DFT results

the polar Pca2₁ phase of HfO<sub>2</sub> with 6.25 cat.% Al and compensating vacancies on 1.56% of O sites, the Al filling adjacent cation planes perpendicular to b in turn (fully relaxed Hf<sub>30</sub>Al<sub>2</sub>O<sub>63</sub> supercell, single-domain, x_1 along the long axis and x_3 along P, with P referenced to fluorite) was studied in r2SCAN (remark: not checked against measurements), where its elastic modulus C11 equals 301 GPa, its elastic modulus C22 equals 398 GPa, its elastic modulus C33 equals 398 GPa, its elastic modulus C23 equals 128 GPa, its elastic modulus C13 equals 81 GPa and its elastic modulus C12 equals 122 GPa.

wurtzite AlN alloyed with Gd at 33.3% of the cation sites ((0001) film, ε<sub>xx</sub> = ε<sub>yy</sub> = +2%, single SQS cell (Al<sub>32</sub>Gd<sub>16</sub>N<sub>48</sub>), single ferroelectric domain) was studied in r2SCAN+rVV10 (remark: not checked against measurements), where its elastic modulus C11 equals 231 GPa, its elastic modulus C12 equals 114 GPa, its elastic modulus C13 equals 111 GPa, its elastic modulus C33 equals 220 GPa and its elastic modulus C44 equals 79 GPa.